DFT results

Ba2CuO2F2 [I4/mmm], neutral Ba vacancy, 35-atom cell, from the pure elements | r2SCAN+SOC (remark: doubtful: it includes the strain energy of another functional's geometry) | formation energy 6.60 eV
Hf5SSe9 [P3m1], O_i[0] defect, relative to the pure elements, supercell of 45 atoms | HSE06+D3(BJ) (remark: doubtful: it includes the strain energy of another functional's geometry) | formation energy -1.74 eV
K4Ag2SbBi [Amm2], Bi_Sb[0] defect, relative to the pure elements, supercell of 32 atoms | PET-OMat-S (machine-learned potential) | formation energy 0.31 eV
Ca2Ni2Zn [Immm], neutral Ca-on-Zn antisite, 40-atom cell, from the pure elements | r2SCAN+rVV10 | formation energy 1.60 eV
NbAu2 [I4/mmm], Au_Nb[0] defect, 27-atom supercell, Nb-rich conditions | hybrid DFT (HSE06) (remark: doubtful: it includes the strain energy of another functional's geometry) | formation energy 1.15 eV
GaAl6N3P4 [R3m], P_N[0] defect (next to 3 Al and 1 Ga), relative to the pure elements, supercell of 42 atoms | hybrid DFT (HSE06) (remark: doubtful: it includes the strain energy of another functional's geometry) | formation energy -0.53 eV
MoO3 [P1], V_O[0] defect (site 9 of 12), 32-atom supercell, Mo-rich conditions | DFT (LDA) (remark: doubtful: it includes the strain energy of another functional's geometry) | formation energy 1.02 eV
Al2S3 [R-3], V_Al[0] defect (site 2 of 3), 70-atom supercell, Al-rich conditions | PET-OMAD-S (machine-learned potential) | formation energy 5.08 eV